First-principles data

tetragonal Sr$_{2}$Pt$_{3}$ZnGe$_{4}$ (space group P$\bar{4}$m2, #115)
functional: r2SCAN
Bader volume averaged over Sr sites: 17.8 Å³
Bader volume averaged over Pt sites: 24.9 Å³
Bader volume averaged over Zn sites: 15.7 Å³
Bader volume averaged over Ge sites: 17.9 Å³

orthorhombic SrAuGa$_{2}$Ge (space group Imm2, #44)
functional: r2SCAN
wavelength at the reflectance minimum: 460 nm
R$_{min}$ at the reflectivity dip: 49 %

tetragonal CsTlTe$_{2}$ (space group I4/mcm, #140)
functional: r2SCAN + SOC
VB spin splitting: 0.00 meV
α (VB spin splitting): 0.00 eV Å
conduction-band spin splitting: 0.00 meV
linear spin-splitting coefficient of the conduction band: 0.00 eV Å

hexagonal FePt$_{3}$ (space group P6$_{3}$/mmc, #194)
functional: r2SCAN
magnetization: 0.98 T
spin polarization ratio at the Fermi level: -27 %
measured: FePt3 (disordered fcc, Fm-3m): saturation moment per atom 1 μB (disordered by cold working, low temperature)

tetragonal FeCoRh$_{6}$ (space group P4/mmm, #123)
functional: r2SCAN
unscreened plasma energy of the conduction electrons: 6.19 eV
minimum unscreened ħω_p over polarizations: 6.01 eV
lowest bulk plasmon energy: 8.82 eV
quasi-static Q$_{LSPR}$ (−ε$_{1}$/ε$_{2}$) at 633 nm: 0.63
α$_{s}$ (opaque sample): 23 %
T$_{vis}$ of a 10 nm film: 11 %

triclinic C$_{14}$H$_{14}$Mn$_{2}$NO$_{8}$P (space group P$\bar{1}$, #2)
functional: r2SCAN+rVV10
atomic volume: 11 Å³/atom

tetragonal NiRh$_{4}$ZnGa$_{2}$ (space group P4/mmm, #123)
functional: r2SCAN
site-projected magnetic moment of Ni: 1.14 μ_B
site-projected magnetic moment of Rh: 0.32 μ_B

tetragonal Mg$_{2}$NiIr$_{5}$B$_{2}$ (space group P4/mbm, #127), 193Ir Mössbauer parameters
functional: r2SCAN
mean isomer shift δ with respect to metallic iridium: -0.18 mm/s

Sr2Fe2Si2C (space group C2/m)
functional: r2SCAN
C$_{44}$: 39.9 GPa
C$_{55}$: 38.8 GPa
C$_{66}$: 46.8 GPa
C$_{15}$: -9.7 GPa
C$_{25}$: 6.4 GPa
C$_{35}$: -19.4 GPa

monoclinic Fr$_{2}$PuO$_{2}$Cl$_{4}$ (space group C2/m, #12)
functional: r2SCAN+rVV10
effective valence band density of states (300 K): 1.1e+20 per cm³
energy separation to the next valence band of the same spin: 0.34 eV
energy distance to the opposite-spin VBM: 0.46 eV

rhombohedral K$_{3}$Be$_{2}$Cl$_{8}$ (space group R$\bar{3}$m, #166)
functional: r2SCAN+rVV10
theoretical energy band gap: 0.0 eV

triclinic C$_{8}$H$_{5}$N$_{5}$ (space group P$\bar{1}$, #2)
functional: HSE06
theoretical energy band gap: 4.4 eV

monoclinic Y$_{6}$N$_{5}$F (space group C2/m, #12)
functional: r2SCAN
shortest Y–N distance: 2.32 Å
shortest Y–F distance: 2.56 Å

hexagonal Ba$_{2}$PdAuSb$_{2}$ (space group P$\bar{6}$m2, #187)
functional: r2SCAN+rVV10
Bader volume averaged over Ba sites: 27.8 Å³
Bader volume averaged over Pd sites: 27.1 Å³
Bader volume averaged over Au sites: 30.2 Å³
Bader volume averaged over Sb sites: 34.2 Å³

orthorhombic K$_{2}$LiMnP$_{2}$ (space group Ibam, #72)
functional: HSE06
theoretical energy gap for one spin direction: 2.38 eV

tetragonal Ni$_{8}$PtSi$_{4}$B$_{2}$ (space group I$\bar{4}$2m, #121)
functional: r2SCAN
average partial charge on nickel by Bader partitioning: -0.13 e
average partial charge on platinum by Bader partitioning: -1.69 e
average partial charge on silicon by Bader partitioning: 0.78 e
average partial charge on boron by Bader partitioning: -0.21 e

monoclinic NiThI (space group C2/m, #12)
functional: r2SCAN+rVV10
Drude plasma energy ħΩ_p: 1.72 eV
rms Fermi velocity ⟨v_F²⟩^(1/2): 2.82 ×10⁵ m/s
resistivity–mean free path product (ρλ): 47.6 ×10⁻¹⁶ Ω m²
lowest free-carrier plasma energy: 0.27 eV
maximum plasma energy ħω_p: 2.42 eV
ρλ product along the best axis: 25.3 ×10⁻¹⁶ Ω m²

orthorhombic WAs$_{2}$ (space group Cmc2$_{1}$, #36)
functional: HSE06
theoretical fundamental gap including spin–orbit effects: 0.00 eV

hexagonal TbCd$_{2}$ (space group P6/mmm, #191)
functional: r2SCAN
reflectivity for light of wavelength 450 nm: 42 %
reflectivity for light of wavelength 550 nm: 46 %
reflectivity for light of wavelength 633 nm: 57 %
reflectivity for light of wavelength 650 nm: 59 %

tetragonal Sc$_{4}$HfZn$_{5}$ (space group P4/mmm, #123)
functional: r2SCAN
DOS(E$_{F}$): 0.72 per eV per atom

hexagonal UIrAl (space group P$\bar{6}$2m, #189)
functional: r2SCAN
shortest Ir–Al distance: 2.61 Å
shortest U–Ir distance: 2.91 Å

triclinic CoMn$_{2}$O$_{4}$ (space group P1, #1)
functional: r2SCAN+U
Bader volume averaged over Co sites: 10.4 Å³
Bader volume averaged over Mn sites: 8.4 Å³
Bader volume averaged over O sites: 12.3 Å³

triclinic (N$_{2}$)(AsF$_{5}$) (space group P1, #1)
functional: r2SCAN+rVV10 shifted to the HSE06 gap
direct absorption onset at α = 1 μm⁻¹: 8.25 eV
theoretical excess of the optical onset over the energy gap: 0.32 eV
direct absorption onset at α = 10 μm⁻¹: 8.54 eV
direct absorption coefficient at 589 nm: 0.00 per μm
ideal PCE at 0.5 μm absorber thickness (direct transitions only): 0.0 %

HfNi6Si4 (space group P-6m2)
functional: r2SCAN
CIELAB lightness: 74
a* (CIELAB colour): 1
CIE b*: 2
C* (CIELAB color): 2